* 4H-SiC in P63mc, S on C's site next to interstitial C, 4H polytype, charge +1, C1 symmetry: RPBE at r²SCAN's lattice C–C bond length at the defect 1.419 Å
* diamond(111), with one H on each top C atom, surface C atom (bonded to 3 C, and to O of the adsorbate; level with the adsorbate-free surface's top heavy atom) beside reacted atomic O (turned into OH (with H from the slab, on C)), adsorbed at an areal density of 1.14/nm²: r²SCAN+rVV10 (remark: other products may be lower) carbon–carbon bond length 1.54 Å, C–O(ads) bond length 1.44 Å